Simulation summary

tetragonal RbBa4Sb3O in No. 140, (100) surface plane, top layer 2 Ba, then Sb; r²SCAN+rVV10; unoccupied surface-state position below the conduction band edge: 0.23 eV; direction-averaged surface stress (tensile positive): 0.3 N/m